Computed values

[binary-encounter-Bethe (BEB) theory on G0W0 levels//ωB97X-D3(BJ)] gaseous MePO3H2, name: methylphosphonic acid (remark: not checked against measurements): 100 eV total electron ionisation (EI) cross-section = 11.1 Å², 200 eV total electron ionisation (EI) cross-section = 9.29 Å², 500 eV total electron ionisation (EI) cross-section = 5.68 Å², 1000 eV total electron ionisation (EI) cross-section = 3.50 Å²
[HSE] HfZrO₄ (hafnium zirconate) (Pc, #7), complex formed by Hf-site Si and O-site F (Si(Hf)–F(O)), polar orthorhombic phase, Hf and Zr in alternate (001) planes, charge 0, spin 1/2, on the O site with 2 Hf and 1 Zr at a mean 2.11 Å, about C1 symmetry, nucleus: Hf with 7 O at 2.03 to 2.26 Å, 3.39 Å from the atom with the most spin (remark: this charge is never the stable one): integrated spin magnetization in the atom's Voronoi volume = 0.009 electrons, l = 1 component of the spin population in the atom's PAW sphere = 0.001 electrons, d-projected spin magnetization within the atom's PAW sphere = 0.008 electrons
[HSE06 + one-dimensional multiphonon theory] 4H-carborundum, complex formed by a vacancy on the C sublattice and C-site F (V(C)–F(C)), hexagonal and quasi-cubic C sites, net spin 0 μB at charge +1 and 1 μB at charge 0, metastable configuration at charge 0 (remark: it has rearranged away from the named sites; from an extrapolated curve; such values missed their lab check badly, and real capture can be far faster): electron capture cross-section σn at 300 K via direct multiphonon emission, defect charge q = +1 before capture = 1.4e-14 cm², electron capture cross-section σn at 150 K via direct multiphonon emission, defect charge q = +1 before capture = 2.2e-14 cm², electron capture cross-section σn at 450 K via direct multiphonon emission, defect charge q = +1 before capture = 1.1e-14 cm², direct multiphonon electron capture coefficient at 300 K for the defect in charge state +1 = 2.7e-07 cm³/s, local Arrhenius activation energy of the electron-capture cross-section σn at about 300 K, trap charge +1 before capture = -0.01 eV
[rev-vdW-DF2] NO adsorbed on Rh(111) with an Cl precoverage of 6.0 nm⁻², slab cell with a surface area of 1.01 nm²: sum of net atomic Bader charges over the adsorbate = -0.44 e, change in work function due to adsorption = 0.22 eV, top harmonic vibrational frequency of the adsorbed species = 1512 cm-1
[r²SCAN] amorphous In-Ga-Zn oxide (In:Ga:Zn = 3:2:1), In atom (bonded to 7 O; to 6 O without the defect; 2.75 Å from the defect) at interstitial H (charge -1; as a hydroxyl; nearest metals Ga at 2.6 Å, Ga at 2.6 Å, In at 2.6 Å, Ga at 2.6 Å and In at 2.7 Å) (remark: not checked against measurements; a learned potential made the glass; it may ionize in a larger cell; metals trap two of the electrons, and in HSE06 such forms are almost never as stable as charge +1; without the cell's charged background, about 0.2 eV higher per unit of positive charge; with the core hole its sign may differ): initial-state In 1s core-level shift (CLS) from the mean In binding energy in the defect-free film = 0.05 eV, initial-state ΔBE(In 1s) vs. the same atom without the defect = 0.02 eV
[r2SCAN ΔSCF on r2SCAN+rVV10 geometries] bare, unpassivated (1̄11) surface of the monoclinic polymorph of ZrO₂, O atom (bonded to O, and to O of the surface) of intact adsorbed O3, adsorbate coverage of 0.75 per nm² (remark: its lab check passed, but had no case like this; less sure, as electrons probably drifted into a level that the hole pulls down): O 1s binding energy (referenced to the vacuum level of the adsorbate-free surface, calibrated to one measured line) = 539.93 eV, binding energy offset of the oxygen 1s photoemission peak from the substrate's own peak = 4.78 eV, final-state term of ΔEB(O 1s) relative to the substrate peak = 0.57 eV
[r2SCAN+rVV10] one H2O molecule on free-standing graphene with a four-atom hole (one C and its three neighbours): zero-point vibrational energy (ZPVE) correction at the penetration transition state, referenced to the free gas = 0.127 eV
[r2SCAN molecular dynamics] amorphous SiO2 with 4.1 Si-CH3 per nm², one impact of a neutral 15 eV Ar atom, incident along the normal, on a line that passes 0.98 Å from H 1.2 Å above the top and 1.54 Å from H 1.4 Å above the top, slab at 0 K (remark: one trajectory, not a mean; a learned potential made the glass): maximum depth d_max of Ar below the topmost host atom (negative above it) = 0.17 Å, minimum projectile–C distance along the trajectory = 2.21 Å, minimum projectile–H distance along the trajectory = 1.84 Å, minimum projectile–O distance along the trajectory = 2.83 Å, minimum projectile–Si distance along the trajectory = 2.02 Å
[r2SCAN+rVV10] Si₄₀O₄₀N₁₈C₁₀H₁₄ model of amorphous SiOCN with 11 at.% hydrogen, reaction Si-C + HBr → Si-Br + H-C of one molecule with one Si-C bond, transition state for one representative 1.84 Å Si–C bond, attacked Si coordinated by 1 O and 3 C, leaving C by 2 H and 2 Si at 105°, 109° and 114° to that bond (remark: the glass is a bond-switching model; the highest of 2 saddles; a higher saddle may lie on the way): imaginary frequency ν‡ with the rest of the glass network frozen = 53 cm-1, distance between the attacked Si and the leaving C = 2.86 Å, distance between the attacked Si and the Br of the molecule = 3.46 Å, distance between the Br of the molecule and the transferred H = 4.27 Å, distance d(C–H) between the leaving and transferred atoms = 1.11 Å
[r2SCAN on a learned potential's geometries] an extra He atom in amorphous MoN, mean over cells (remark: an unconverged hop may be higher; the chain of hops may not join up in DFT; a lower path may have been missed; a learned potential made the glass): mean elementary jump distance along the easiest system-spanning path = 2.0 Å
[r2SCAN on HSE06 geometries] rutile GeO2 (P42/mnm), N on O's site next to N on O's site, charge 0, spin 1, about C2h symmetry, nucleus: Ge with 5 O at 1.88 to 1.89 Å and 1 N at 1.94 Å, 1.94 Å from the atom with the most spin, mean of 2 alike: ⁷³Ge quadrupolar coupling constant = -14.7 MHz, integrated spin magnetization in the atom's Voronoi volume = -0.009 electrons
[r²SCAN] bixbyite indium sesquioxide, In-site Be (Be(In)), charge -1, C1 symmetry, local vibrational mode: the highest of 3 found about its light atoms, mainly a stretch of O-Be (remark: its lab check passed, but had no case like this): harmonic vibrational frequency = 776 cm-1, harmonic frequency ω with an O atom 1.60 Å away from the defect's Be labeled as ¹⁸O instead of ¹⁶O = 769 cm-1
[r2SCAN on HSE06 geometries] wurtzite aluminium nitride, complex formed by Al-site Ti and Al-site Li (Ti(Al)–Li(Al)), charge 0, spin 1/2, about Cs symmetry, nucleus: Al with 4 N at 1.87 to 1.90 Å, 1.89 Å from the atom with the most spin: e²qQ/h of ²⁷Al = 4.23 MHz, integrated spin magnetization in the atom's Voronoi volume = -0.002 electrons
[ωB97M-V/C-PCM//B3LYP-D4] aqueous cleavage of the B-O bond of B(OH)F-OSi(OH)₃ (a cluster model of borosilicate glass) by HF₂⁻ with NH₄⁺, associative mechanism, 3 additional explicit waters, preformed etchant complex at 1 mol/L (remark: this method missed its lab check; rough, as its top isn't a saddle): overall free-energy barrier ΔG‡ (25 °C, largest climb from the reactants or any earlier minimum, even an off-pathway one) = 49.9 kJ mol⁻¹, log10 of the pseudo-first-order Eyring rate constant per bond in s⁻¹ at 25 °C and 1 mol/L preassociated etchant = 4.1
[r²SCAN] VN (P-6m2), Ti migration by the vacancy mechanism, on V's site, paired with a vacancy of V: Q_Bader(Ti), lowest-energy state = 1.77 e, magnetic moment of the titanium atom in the minimum-energy configuration = 0 Bohr magnetons, defect-induced volume change upon relaxation, lowest-energy state = 0.3 Å3, nearest titanium-nitrogen separation in the lowest-energy state = 2.05 Å, nearest titanium-vanadium separation in the lowest-energy state = 2.64 Å
[r2SCAN+rVV10] bare GaAs(110), surface As atom (bonded to 3 Ga, and to Pt of the adsorbate; 0.2 Å below the adsorbate-free surface's top heavy atom) beside intact adsorbed Pt(MeCp)Me3, coverage 0.74 per nm² (remark: partly dissociated, with a bond stretched by over 18%): As-Ga bond length (min) = 2.42 Å, d_max(As–Ga) = 2.50 Å, d(As–Pt_ads) = 2.56 Å
[LAK on r2SCAN geometries] non-crystalline In-Ga oxide of metal composition In:Ga = 1:5, O atom (bonded to 3 Ga; 3.84 Å from the defect) at an O vacancy (charge 0; the missing O was bonded to 1 In and 2 Ga; nearest metals Ga at 1.5 Å, In at 1.8 Å, Ga at 2.3 Å, Ga at 3.2 Å and Ga at 3.4 Å) (remark: such values missed their lab check; a learned potential made the glass): ¹⁷O C_Q = 6.22 MHz
[r²SCAN] non-crystalline Ga-Zn oxide of metal composition Ga:Zn = 1:1, O atom (bonded to 2 Ga and 1 Zn; to 2 Ga and 2 Zn without the defect; 2.76 Å from the defect) at an O vacancy holding two H (charge +2; as one H on metal and a hydroxyl; the missing O was bonded to 2 Ga and 1 Zn; nearest metals Ga at 1.5 Å, Zn at 2.4 Å, Ga at 2.5 Å, Zn at 3.1 Å and Zn at 3.3 Å) (remark: such values missed their lab check; a learned potential made the glass): ¹⁷O C_Q = 4.63 MHz, asymmetry parameter of the nuclear quadrupole interaction = 0.42
[r²SCAN] WC (P-6m2), Os migration by the vacancy mechanism, on C's site, paired with a vacancy of C: Q_Bader(Os), lowest-energy state = -0.58 e, magnetic moment of the osmium atom in the minimum-energy configuration = 0 Bohr magnetons, defect-induced volume change upon relaxation, lowest-energy state = 12.5 Å3, nearest osmium-tungsten separation in the lowest-energy state = 2.39 Å, nearest osmium-carbon separation in the lowest-energy state = 2.39 Å
[r²SCAN] C-doped monoclinic Hf₀.₅Zr₀.₅O₂ (P21/c) with C on 3.12% of anion sites and charge-compensating vacancies on 3.12% of O sites, fully relaxed Hf₁₆Zr₁₆C₂O₆₀ supercell, one special quasi-random structure: orientationally averaged static dielectric constant, clamped cell = 18.9, smallest eigenvalue of the static εr tensor at zero strain change = 16.5, intermediate principal static dielectric constant at constant strain = 19.8, highest principal component of the static clamped-strain permittivity = 20.5
[PBEsol ΔSCF on r2SCAN+rVV10 geometries] bare monoclinic HfO2(001), Cl atom (bonded to Si; one of 2 alike) of intact adsorbed SiCl4, coverage 0.95 per nm² (remark: its lab check passed, but had no case like this; the surface is metastable, as it has a lower form; at best metastable, as a reacted form is lower): Cl 2p3/2 binding energy (referenced to the vacuum level of the adsorbate-free surface, calibrated to one measured line) = 203.26 eV
[ωB97M-V/C-PCM//B3LYP-D4] wet-etch step in which water, helped by H₃PO₄, breaks the Si-Si bond of SiH₂-Si on an edge of a ten-atom silicon cluster terminated by H (cluster model of the (100) Si face), explicit solvation by 3 further H2O, 1 mol dm⁻³ etchant, direct mechanism involving no adduct, as an alternative to the lowest route found (remark: this method missed its lab check): Gibbs free energy barrier at 25 °C (largest rise from the reactants or any preceding minimum) = 138.8 kJ mol⁻¹
[r2SCAN molecular dynamics] initially bare Ru(0001), then modified (added Cl: 4.0 per nm²), recoil ejection of RuCl from the surface, kick along the outward normal to the group fragment of 1 Ru and 1 Cl as a whole with ligands that it shared with its neighbours, which has 9 Ru-Ru and 2 Cl-Ru bonds to the surface and whose Ru lies 1.95 Å below the highest atom, 0.76 nm² cell at 0 K, one trajectory after a recoil of 9.425 eV: kinetic energy of the fragment of 1 Ru and 1 Cl along the normal (at 154.68 fs) = 1.04 eV, kinetic energy of the fragment of 1 Ru and 1 Cl along the normal (at 199.32 fs) = 0.64 eV, kinetic energy of the fragment of 1 Ru and 1 Cl along the normal (at 257.37 fs) = 0.41 eV
[HSE] ordered In0.75Al0.25As (No. 215), substitutional Br impurity at the As site, ordered alloy: Br–Al nearest-neighbour bond length for charge +2 = 2.67 Å, off-centre displacement of the Br atom at charge +2 = 0.06 Å